Relaxed structures from a DFT study of interstitial O near the interface of amorphous Al2O3 on amorphous InGaZnO4

They can include metastable forms and reference structures, such as a clean host or a free molecule. Learned potentials proposed many of the starting structures, and made any amorphous part.

A periodic cell (Al52Ga20In20O159Zn20), relaxed in HSE06:
271
Lattice="11 0 0 0 11 0 0 0 25.6374" pbc="T T T"
Ga 8.332 3.38 0.194
O 7.575 9.445 0.225
O 0.241 9.882 0.189
O 5.63 7.187 0.383
In 2.619 3.999 0.452
Zn 6.742 0.132 0.617
Zn 3.5 0.606 0.61
O 8.048 5.179 0.591
Ga 5.841 5.327 0.958
In 3.605 7.514 1.026
O 5.959 3.236 1.106
O 1.437 7.747 1.082
In 9.411 9.091 1.062
O 3.926 5.392 1.226
In 0.046 6.194 1.242
O 3.358 9.86 1.532
O 3.046 2.26 1.619
O 9.21 2.649 1.602
Zn 0.128 2.859 1.59
O 9.084 5.362 1.566
O 0.439 0.904 1.689
Zn 1.479 9.74 1.776
O 0.944 4.485 2.217
O 5.81 0.321 2.329
Ga 5.879 2.149 2.534
O 8.837 10.579 2.493
O 9.707 7.642 2.586
O 6.364 5.684 2.861
O 4.303 7.757 3.018
Ga 10.398 0.32 3.076
Zn 8.43 5.999 3.278
Ga 2.895 2.071 3.425
In 4.302 9.923 3.406
Zn 8.899 2.938 3.482
O 0.483 9.782 3.501
O 1.085 6.747 3.66
O 7.234 2.076 3.768
O 4.658 2.712 3.837
Zn 5.032 4.719 3.939
Ga 1.399 4.904 3.981
Ga 10.825 8.062 3.983
O 2.969 0.394 4.105
In 7.416 10.935 4.121
Zn 2.905 7.158 4.224
In 5.985 7.364 4.307
O 1.707 3.039 4.398
O 9.373 4.532 4.395
O 6.053 9.412 4.369
O 10.161 1.488 4.471
O 3.249 5.229 4.554
O 7.885 6.888 5.038
Zn 1.684 10.257 5.032
O 2.995 8.854 5.11
Ga 5.698 2.432 5.499
O 6.191 4.223 5.525
O 8.766 10.089 5.509
Zn 0.1 3.042 5.655
O 10.645 8.131 5.773
O 6.571 0.899 5.906
O 0.896 4.961 5.884
In 8.254 4.962 6.044
O 5.064 6.878 6.142
In 2.8 4.047 6.361
In 9.791 0.582 6.463
O 4.135 2.334 6.572
In 8.675 8.252 6.597
O 0.844 10.767 6.721
Zn 0.285 6.558 6.75
In 3.853 8.326 6.934
O 9.707 2.639 7.022
Zn 2.716 0.98 7.138
O 1.47 2.573 7.184
O 4.15 10.425 7.29
Zn 5.623 5.437 7.406
O 9.394 6.316 7.394
O 1.739 7.724 7.618
In 6.373 10.84 7.646
O 7.4 4.444 7.849
O 7.067 8.836 7.812
Ga 0.825 9.335 7.913
O 3.994 4.506 7.991
O 8.45 0.435 8.124
In 8.091 2.556 8.519
O 6.085 1.89 8.644
Ga 4.425 2.741 8.557
O 10.138 9.07 8.649
In 0.257 3.035 8.834
O 4.191 8.36 9.024
O 3.33 1.2 9.125
Zn 8.561 5.516 9.052
Ga 3.888 10.257 9.179
O 5.903 6.148 9.291
O 1.976 9.8 9.351
O 10.973 1.104 9.556
O 9.441 3.787 9.633
Zn 2.271 7.635 9.59
In 6.287 8.17 9.655
O 5.702 10.401 9.77
O 1.704 3.909 10.005
In 9.378 10.909 9.95
Zn 1.665 0.52 10.187
O 8.339 7.068 10.236
Ga 9.997 7.913 10.158
O 4.537 3.451 10.369
Ga 4.712 5.309 10.397
O 0.503 6.94 10.389
Zn 6.14 1.235 10.556
O 8.097 1.473 10.584
O 3.226 6.449 10.774
Ga 2.887 3.024 11.188
O 9.769 9.386 11.313
In 1.24 5.352 11.59
In 9.187 2.814 11.733
O 2.187 1.432 11.753
O 5.889 8.502 11.939
O 3.371 9.37 11.889
O 5.455 5.945 12.046
Zn 7.549 6.266 11.984
Ga 4.229 7.533 12.004
O 5.261 1.229 12.243
O 10.953 3.7 12.162
O 8.14 4.508 12.396
Zn 4.976 10.346 12.437
O 2.866 4.276 12.501
O 10.165 1.141 12.851
Ga 0.991 1.287 13.142
Ga 9.803 8.925 13.112
O 8.296 7.759 13.197
O 0.551 8.255 13.437
Ga 2.283 9.109 13.378
Zn 4.351 4.918 13.466
O 3.28 7.337 13.534
O 0.601 5.585 13.647
Ga 5.939 2.049 13.707
O 7.795 2.186 13.794
Ga 6.686 8.433 13.76
Al 0.017 3.976 13.909
O 5.886 3.85 14.013
O 1.538 10.752 13.976
Al 7.772 4.054 14.061
O 6.239 10.183 14.06
O 1.049 2.634 14.364
O 9.505 9.92 14.6
Al 0.656 6.95 14.664
In 9.298 1.047 14.819
O 9.494 3.836 14.83
O 7.48 5.567 15.028
O 3.108 9.208 15.131
O 5.753 7.595 15.209
O 5.312 1.446 15.38
O 4.149 5.689 15.383
Al 3.653 7.49 15.356
O 10.202 7.204 15.604
O 1.986 6.742 15.747
Al 1.957 10.411 15.73
Al 6.171 10.919 15.664
Al 5.852 5.656 15.833
O 3.083 3.409 15.898
Al 1.414 2.533 16.134
Al 8.636 6.469 16.07
Al 9.842 8.941 16.054
O 7.812 0.273 16.21
Al 2.498 5.06 16.175
O 2.24 0.999 16.33
O 10.547 1.865 16.429
O 0.717 4.261 16.407
O 8.197 8.229 16.359
O 0.468 9.617 16.411
Al 4.591 2.728 16.46
Al 9.856 3.563 16.672
O 5.761 4.066 16.784
O 5.52 9.735 16.766
Al 6.508 8.21 16.911
O 8.085 2.746 17.183
O 8.921 5.101 17.176
O 6.674 6.374 17.345
O 3.987 7.655 17.326
Al 7.314 4.251 17.6
O 2.707 10.127 17.672
Al 7.877 1.109 17.766
O 2.606 5.235 17.939
Al 4.204 9.317 17.857
O 4.269 1.88 17.957
O 1.528 2.528 18.127
Al 0.994 9.521 18.133
Al 2.609 1.013 18.182
O 10.262 3.454 18.518
Al 1.119 4.31 18.501
Al 2.836 6.878 18.459
O 6.467 0.503 18.643
O 1.412 7.885 18.616
O 10.206 9.027 18.58
O 9.31 0.754 18.724
Al 10.864 1.762 18.663
O 6.741 8.486 18.681
O 0.842 0.175 18.834
O 0.07 5.707 18.85
Al 7.201 6.797 19.104
Al 9.439 4.988 19.239
O 7.497 4.64 19.304
O 8.922 6.781 19.336
Al 10.685 7.374 19.269
Al 5.076 1.404 19.487
O 4.557 9.425 19.591
Al 9.456 10.245 19.624
Al 6.337 9.906 19.802
O 3.338 0.777 19.92
O 3.532 6.715 20.09
O 1.807 4.259 20.314
O 6.007 6.315 20.315
O 5.931 2.794 20.38
O 0.369 1.875 20.473
O 7.978 10.09 20.468
Al 0.89 0.169 20.718
Al 6.202 4.568 20.692
O 1.896 9.681 20.746
O 5.682 0.353 20.937
Al 3.616 10.245 20.942
O 9.77 4.649 20.972
O 0.065 7.401 21
Al 2.92 5.405 21.081
Al 4.943 7.507 21.126
O 10.357 10.353 21.091
Al 1.234 3.01 21.419
O 6.214 8.754 21.459
Al 6.603 1.716 21.675
O 4.351 4.495 21.659
Al 1.594 8.129 21.727
Al 0.057 5.732 21.822
O 3.556 8.498 21.937
Al 7.622 9.57 22.103
O 8.223 2.323 22.197
O 7.167 4.814 22.224
O 1.841 6.296 22.163
O 2.613 2.376 22.388
Al 8.844 4.168 22.422
O 0.961 0.359 22.529
O 0.499 4.002 22.651
O 3.823 10.931 22.715
Al 4.077 3.216 22.828
O 5.049 6.775 22.945
Al 10.58 10.157 22.856
O 9.05 9.001 22.99
O 7.167 0.098 23.058
O 5.529 2.182 23.059
O 9.789 5.905 23.096
Al 2.417 0.82 23.261
O 0.731 8.781 23.26
Al 6.414 5.798 23.5
Al 5.368 0.046 23.592
Al 4.127 8.175 23.559
Al 8.478 1.359 23.685
Al 9.246 7.394 23.775
O 9.932 0.435 24.133
O 7.499 7.135 24.074
O 9.296 3.558 24.167
O 5.407 9.283 24.167
Al 0.06 3.917 24.318
O 3.899 3.287 24.589
O 2.854 8.066 24.72
O 6.173 4.585 24.754
O 2.097 0.504 24.923
Al 5.642 2.731 24.956
Al 1.037 8.379 24.987
O 7.464 1.899 25.076
Al 6.568 8.276 25.068
O 5.175 0.849 25.201
O 0.517 2.526 25.289
O 0.952 5.101 25.272
O 10.22 7.607 25.266
Al 0.386 0.715 25.427

A periodic cell (Al52Ga20In20O159Zn20, charge -1, net moment 1 μB), relaxed in HSE06:
271
Lattice="11 0 0 0 11 0 0 0 25.6374" pbc="T T T"
O 0.24 9.869 0.209
Ga 8.312 3.738 0.264
O 7.545 9.364 0.275
O 5.536 7.081 0.355
In 2.569 3.854 0.508
Zn 3.53 0.529 0.625
Zn 6.919 0.153 0.668
Ga 5.662 5.234 1.015
In 3.526 7.439 1.023
In 9.406 9.016 1.038
O 9.015 5.299 1.072
In 10.963 6.087 1.126
O 1.372 7.679 1.069
O 5.82 3.159 1.185
O 3.814 5.314 1.325
O 9.057 2.674 1.613
Zn 10.963 2.843 1.604
O 3.325 9.783 1.568
O 0.354 0.909 1.704
O 3.018 2.121 1.69
Zn 1.451 9.634 1.784
O 0.911 4.416 2.193
O 5.828 0.225 2.366
O 9.657 7.496 2.519
O 8.792 10.512 2.48
Ga 5.813 2.051 2.575
O 6.377 5.58 2.794
Zn 8.444 5.755 2.899
O 4.32 7.672 3.013
Ga 10.354 0.248 3.076
In 4.27 9.846 3.437
Ga 2.852 1.967 3.478
Zn 8.85 2.832 3.515
O 0.416 9.688 3.472
O 1.089 6.685 3.669
O 7.167 2.017 3.827
O 4.611 2.631 3.888
Zn 5.009 4.64 3.92
Ga 10.763 7.934 3.93
Ga 1.369 4.841 3.954
In 7.368 10.866 4.135
O 2.927 0.304 4.188
Zn 2.913 7.078 4.224
O 9.292 4.528 4.259
In 6.01 7.299 4.285
O 1.669 2.981 4.406
O 6.005 9.351 4.436
O 10.123 1.423 4.473
O 3.232 5.151 4.541
O 7.882 6.888 5.017
Zn 1.606 10.121 5.029
O 2.974 8.774 5.106
Ga 5.719 2.39 5.501
O 6.178 4.197 5.496
O 8.745 10.051 5.507
Zn 0.133 2.951 5.681
O 10.627 8.085 5.72
O 0.87 4.905 5.874
In 8.238 4.995 5.947
O 6.582 0.86 5.95
O 5.052 6.82 6.123
In 2.802 4.015 6.354
In 9.771 0.527 6.477
O 4.154 2.309 6.587
In 8.655 8.211 6.566
Zn 0.287 6.532 6.715
O 0.821 10.717 6.716
In 3.87 8.286 6.922
O 9.734 2.586 7.027
Zn 2.751 0.93 7.097
O 1.501 2.527 7.197
O 4.147 10.382 7.286
Zn 5.63 5.391 7.391
O 9.398 6.295 7.365
O 1.731 7.697 7.614
In 6.38 10.808 7.677
O 7.429 4.427 7.781
O 7.069 8.804 7.817
Ga 0.826 9.311 7.932
O 3.987 4.484 7.989
O 8.45 0.416 8.151
In 8.096 2.552 8.51
Ga 4.418 2.716 8.561
O 6.091 1.892 8.665
O 10.138 9.054 8.652
In 0.26 3.011 8.824
Zn 8.565 5.504 9.011
O 4.204 8.327 9.018
O 3.342 1.161 9.113
Ga 3.892 10.222 9.179
O 5.913 6.106 9.283
O 1.983 9.768 9.359
O 10.987 1.085 9.557
O 9.45 3.783 9.626
Zn 2.262 7.595 9.579
In 6.296 8.134 9.651
O 5.706 10.385 9.773
O 1.676 3.899 10.024
In 9.382 10.92 9.983
Zn 1.688 0.509 10.167
O 8.334 7.05 10.223
Ga 9.99 7.903 10.152
O 4.514 3.443 10.372
Ga 4.708 5.299 10.397
O 0.491 6.922 10.391
Zn 6.15 1.234 10.564
O 8.105 1.492 10.594
O 3.228 6.443 10.775
Ga 2.872 3.029 11.206
O 9.761 9.374 11.31
In 1.196 5.332 11.611
O 2.188 1.423 11.74
In 9.202 2.831 11.756
O 5.891 8.503 11.943
O 3.375 9.379 11.884
O 5.452 5.949 12.041
Zn 7.55 6.275 11.986
Ga 4.226 7.537 11.999
O 5.258 1.232 12.244
O 10.955 3.696 12.253
O 8.125 4.516 12.387
Zn 4.978 10.349 12.441
O 2.858 4.285 12.513
O 10.152 1.105 12.822
Ga 0.975 1.271 13.112
Ga 9.803 8.942 13.113
O 8.296 7.777 13.195
O 0.55 8.281 13.44
Ga 2.29 9.123 13.382
Zn 4.348 4.93 13.472
O 3.286 7.358 13.536
O 0.585 5.623 13.64
Ga 5.934 2.057 13.708
O 7.788 2.189 13.776
Ga 6.687 8.451 13.764
O 5.883 3.859 14.012
Al 0.073 4.002 14.04
O 1.545 10.758 13.979
Al 7.767 4.066 14.056
O 6.247 10.204 14.067
O 1.069 2.58 14.346
O 9.507 9.948 14.594
Al 0.649 6.977 14.668
In 9.305 1.079 14.813
O 9.463 3.81 14.826
O 7.482 5.593 15.016
O 3.117 9.231 15.134
O 5.755 7.62 15.211
O 5.319 1.469 15.392
O 4.15 5.712 15.382
Al 3.658 7.515 15.361
O 10.195 7.234 15.608
O 1.987 6.776 15.742
Al 1.968 10.434 15.741
Al 6.185 10.945 15.675
Al 5.856 5.687 15.831
O 3.095 3.434 15.895
Al 9.847 8.976 16.046
Al 1.429 2.548 16.111
O 0.688 4.29 16.149
Al 8.62 6.505 16.079
O 7.826 0.308 16.219
Al 2.471 5.078 16.15
O 2.261 1.022 16.342
O 10.556 1.889 16.436
O 8.2 8.275 16.355
O 0.466 9.652 16.425
Al 4.6 2.756 16.473
Al 9.846 3.584 16.658
O 5.769 4.099 16.786
O 5.521 9.761 16.767
Al 6.516 8.247 16.921
O 8.094 2.776 17.201
O 8.927 5.127 17.166
O 6.695 6.413 17.328
O 3.985 7.68 17.32
Al 7.316 4.278 17.615
O 2.715 10.154 17.678
Al 7.887 1.139 17.786
O 2.546 5.26 17.918
Al 4.211 9.341 17.871
O 4.284 1.924 17.982
O 1.54 2.606 18.084
Al 2.622 1.059 18.194
Al 1 9.571 18.154
Al 2.818 6.909 18.439
O 10.301 3.513 18.495
O 6.474 0.531 18.643
Al 1.136 4.336 18.627
O 1.402 7.921 18.604
O 10.228 9.096 18.633
O 9.332 0.816 18.739
Al 10.885 1.812 18.654
O 6.743 8.518 18.686
O 0.869 0.243 18.822
O 0.08 5.747 18.867
Al 7.207 6.82 19.109
Al 9.433 5.04 19.228
O 7.5 4.7 19.305
O 8.935 6.834 19.298
Al 10.689 7.423 19.282
Al 5.106 1.464 19.526
O 4.56 9.465 19.598
Al 9.483 10.322 19.664
Al 6.347 9.953 19.815
O 3.316 0.845 19.946
O 3.527 6.776 20.06
O 1.811 4.298 20.348
O 6.018 6.356 20.307
O 6.025 2.791 20.411
O 0.443 1.955 20.453
O 7.995 10.16 20.479
Al 0.957 0.249 20.721
Al 6.151 4.593 20.741
O 1.916 9.734 20.735
O 5.643 0.384 20.938
O 9.741 4.711 20.958
O 0.061 7.444 21.015
Al 3.654 10.315 20.969
Al 2.955 5.454 21.057
Al 4.971 7.569 21.103
O 10.399 10.465 21.119
O 6.228 8.828 21.443
Al 1.309 3.03 21.481
O 4.373 4.482 21.472
Al 1.605 8.185 21.719
Al 6.601 1.72 21.789
Al 0.052 5.758 21.823
O 3.553 8.546 21.944
O 1.849 6.328 22.144
Al 7.627 9.648 22.116
O 8.255 2.364 22.237
O 7.113 4.822 22.308
Al 8.815 4.228 22.413
O 1.047 0.492 22.525
O 2.694 2.562 22.529
O 0.448 4.012 22.639
O 3.86 10.995 22.756
O 5.122 6.861 22.852
Al 10.619 10.254 22.871
O 7.096 0.136 23.05
Al 4.173 3.486 23.004
O 9.045 9.04 22.994
O 9.756 5.908 23.094
O 5.603 2.364 23.154
O 0.761 8.872 23.246
Al 2.497 0.953 23.316
Al 4.094 8.123 23.554
Al 6.296 5.7 23.659
Al 5.384 10.917 23.66
Al 8.625 1.636 23.823
Al 9.18 7.406 23.751
O 4.566 5.016 23.942
O 7.469 7.089 24.135
O 9.985 0.506 24.157
O 9.302 3.511 24.198
O 5.367 9.202 24.212
Al 0.083 3.894 24.318
O 2.817 8.023 24.716
O 3.946 3.021 24.814
O 2.115 0.493 24.947
Al 1.009 8.368 24.96
Al 5.708 2.52 25.057
O 6.726 4.595 25.144
Al 6.525 8.208 25.116
O 7.507 1.903 25.195
O 1.009 5.071 25.228
O 10.23 7.625 25.19
O 5.245 0.708 25.258
O 0.557 2.531 25.328
Al 0.413 0.708 25.467

A periodic cell (Al52Ga20In20O159Zn20, charge -1, net moment 1 μB), relaxed in HSE06:
271
Lattice="11 0 0 0 11 0 0 0 25.6374" pbc="T T T"
O 7.502 5.139 0.239
O 7.567 9.462 0.224
O 0.204 9.898 0.2
O 5.555 7.225 0.337
Ga 8.48 3.571 0.387
In 2.639 3.91 0.523
Zn 6.862 0.225 0.616
Zn 3.536 0.551 0.589
Ga 5.738 5.337 0.954
In 3.57 7.543 1.011
In 9.389 9.024 1.05
O 5.781 3.248 1.128
O 1.411 7.762 1.072
In 0.162 6.111 1.229
O 3.875 5.415 1.26
O 9.529 4.907 1.419
O 3.337 9.826 1.549
O 0.461 0.899 1.742
O 3.116 2.148 1.662
O 9.106 2.377 1.672
Zn 10.988 2.906 1.657
Zn 1.452 9.769 1.775
O 1.162 4.353 2.191
O 5.827 0.284 2.334
Ga 5.775 2.118 2.514
O 9.618 7.494 2.52
O 8.808 10.491 2.517
O 6.421 5.668 2.842
Zn 8.501 5.726 2.905
O 4.326 7.724 3.016
Ga 10.357 0.281 3.057
Ga 2.86 1.99 3.447
In 4.284 9.882 3.421
Zn 8.854 2.819 3.541
O 0.411 9.694 3.468
O 1.055 6.663 3.586
O 7.124 2.074 3.8
O 4.607 2.687 3.87
Zn 5.048 4.695 3.916
Ga 10.745 7.949 3.915
Ga 1.446 4.836 3.965
In 7.379 10.909 4.117
O 2.93 0.324 4.16
Zn 2.89 7.114 4.169
O 9.32 4.482 4.327
In 6.047 7.338 4.28
O 1.709 2.979 4.446
O 6.017 9.395 4.422
O 10.136 1.428 4.484
O 3.266 5.202 4.551
Zn 1.602 10.142 5.01
O 7.909 6.912 5.057
O 2.953 8.781 5.101
Ga 5.737 2.416 5.462
O 6.182 4.226 5.513
O 8.739 10.066 5.518
Zn 0.127 3 5.681
O 10.65 8.087 5.709
O 6.619 0.899 5.942
O 0.911 4.932 5.869
In 8.24 5.02 5.966
O 5.092 6.859 6.126
In 2.828 4.017 6.355
In 9.789 0.536 6.465
O 4.178 2.314 6.579
In 8.68 8.228 6.575
Zn 0.303 6.543 6.72
O 0.839 10.73 6.717
In 3.87 8.296 6.902
O 9.763 2.589 7.046
Zn 2.758 0.948 7.087
O 1.515 2.544 7.204
O 4.164 10.396 7.27
Zn 5.642 5.41 7.378
O 9.428 6.309 7.389
O 1.741 7.709 7.618
In 6.398 10.819 7.653
O 7.44 4.437 7.797
O 7.098 8.827 7.833
Ga 0.844 9.325 7.931
O 4.01 4.492 7.993
O 8.467 0.425 8.142
In 8.106 2.553 8.493
Ga 4.441 2.719 8.549
O 6.107 1.886 8.663
O 10.158 9.068 8.664
In 0.273 3.007 8.829
Zn 8.584 5.506 9.018
O 4.207 8.338 9.004
O 3.354 1.172 9.115
Ga 3.904 10.236 9.158
O 5.926 6.122 9.282
O 1.999 9.784 9.36
O 10.998 1.096 9.601
O 9.45 3.772 9.629
Zn 2.287 7.615 9.576
In 6.298 8.147 9.644
O 5.709 10.386 9.771
O 1.704 3.904 10.012
In 9.396 10.905 9.962
Zn 1.705 0.513 10.188
O 8.355 7.046 10.234
Ga 10.006 7.903 10.158
O 4.54 3.443 10.369
Ga 4.724 5.3 10.385
O 0.517 6.939 10.399
Zn 6.158 1.226 10.557
O 8.112 1.462 10.6
O 3.242 6.445 10.771
Ga 2.895 3.028 11.191
O 9.773 9.374 11.32
In 1.243 5.349 11.591
In 9.201 2.819 11.723
O 2.206 1.434 11.761
O 5.898 8.499 11.946
O 3.381 9.371 11.896
O 5.465 5.943 12.039
Zn 7.559 6.263 11.977
Ga 4.237 7.532 12.004
O 5.277 1.227 12.245
O 10.96 3.705 12.174
O 8.149 4.507 12.398
Zn 4.989 10.344 12.431
O 2.873 4.281 12.505
O 10.175 1.147 12.861
Ga 1.002 1.293 13.144
Ga 9.809 8.926 13.117
O 8.302 7.759 13.204
O 0.561 8.266 13.445
Ga 2.294 9.118 13.386
Zn 4.359 4.926 13.468
O 3.293 7.343 13.539
O 0.603 5.597 13.648
Ga 5.947 2.051 13.71
O 7.801 2.19 13.809
Ga 6.693 8.438 13.764
Al 0.028 3.985 13.923
O 5.891 3.853 14.01
O 1.551 10.761 13.987
Al 7.778 4.059 14.064
O 6.25 10.19 14.066
O 1.062 2.64 14.365
O 9.512 9.929 14.602
Al 0.66 6.958 14.668
In 9.309 1.058 14.826
O 9.498 3.846 14.833
O 7.485 5.578 15.027
O 3.116 9.218 15.138
O 5.761 7.606 15.216
O 5.319 1.456 15.387
O 4.158 5.7 15.387
Al 3.661 7.501 15.363
O 10.206 7.218 15.606
O 1.993 6.755 15.746
Al 1.97 10.424 15.746
Al 6.182 10.93 15.67
Al 5.86 5.672 15.84
O 3.095 3.425 15.9
Al 1.425 2.551 16.137
Al 8.638 6.484 16.073
Al 9.851 8.956 16.058
O 7.823 0.286 16.217
Al 2.501 5.074 16.179
O 2.252 1.019 16.337
O 10.557 1.883 16.434
O 0.721 4.281 16.38
O 8.204 8.246 16.363
O 0.472 9.634 16.423
Al 4.601 2.743 16.467
Al 9.864 3.583 16.673
O 5.772 4.081 16.786
O 5.524 9.747 16.767
Al 6.515 8.226 16.92
O 8.094 2.762 17.186
O 8.925 5.117 17.175
O 6.681 6.391 17.348
O 3.989 7.668 17.331
Al 7.321 4.265 17.61
O 2.712 10.145 17.669
Al 7.881 1.126 17.774
O 2.607 5.255 17.942
Al 4.207 9.332 17.862
O 4.281 1.911 17.971
O 1.538 2.561 18.124
Al 2.619 1.041 18.194
Al 1 9.549 18.152
O 10.274 3.482 18.516
Al 1.128 4.336 18.525
Al 2.84 6.896 18.474
O 6.469 0.526 18.641
O 1.419 7.91 18.624
O 10.214 9.058 18.601
O 9.319 0.78 18.724
Al 10.872 1.788 18.663
O 6.742 8.501 18.686
O 0.853 0.211 18.833
O 0.074 5.737 18.837
Al 7.2 6.811 19.118
Al 9.446 5.016 19.239
O 7.507 4.66 19.311
O 8.925 6.806 19.329
Al 10.687 7.401 19.277
Al 5.091 1.434 19.509
O 4.551 9.441 19.591
Al 9.457 10.277 19.641
Al 6.332 9.921 19.815
O 3.337 0.81 19.921
O 3.534 6.731 20.1
O 1.807 4.299 20.329
O 6.002 6.324 20.318
O 5.966 2.796 20.421
O 0.374 1.915 20.465
O 7.974 10.136 20.472
Al 0.894 0.211 20.73
Al 6.213 4.575 20.722
O 1.892 9.724 20.742
O 5.657 0.358 20.931
O 9.789 4.692 20.967
O 0.06 7.431 21.006
Al 3.625 10.287 20.955
Al 2.93 5.434 21.114
Al 4.944 7.539 21.129
O 10.357 10.403 21.103
Al 1.234 3.041 21.429
O 6.228 8.78 21.444
Al 6.64 1.685 21.737
O 4.353 4.508 21.688
Al 1.583 8.181 21.736
Al 0.062 5.766 21.837
O 3.549 8.546 21.926
Al 7.608 9.642 22.122
O 8.24 2.41 22.218
O 7.182 4.878 22.239
O 1.835 6.337 22.174
O 2.612 2.412 22.381
Al 8.861 4.243 22.432
O 0.956 0.421 22.535
O 0.485 4.024 22.663
O 3.81 10.971 22.733
Al 4.083 3.229 22.869
O 5.02 6.824 22.915
Al 10.559 10.234 22.88
O 7.144 0.179 23.021
O 9.039 9.06 23
O 5.519 2.176 23.077
O 9.758 5.925 23.093
Al 2.412 0.869 23.287
O 0.714 8.843 23.252
Al 6.373 5.845 23.496
Al 5.374 0.095 23.596
Al 4.107 8.222 23.555
Al 8.604 1.66 23.8
Al 9.216 7.433 23.761
O 7.463 7.194 24.043
O 5.396 9.322 24.142
O 9.944 0.529 24.167
O 9.336 3.522 24.196
Al 0.115 3.926 24.352
O 3.827 3.147 24.622
O 5.865 4.584 24.614
O 2.821 8.116 24.704
O 2.081 0.513 24.943
Al 5.638 2.716 24.992
Al 1.001 8.404 24.977
O 7.473 2.045 25.147
Al 6.535 8.319 25.065
O 5.221 0.834 25.23
O 1.073 5.105 25.228
O 10.22 7.618 25.228
O 0.514 2.554 25.376
Al 0.382 0.741 25.483
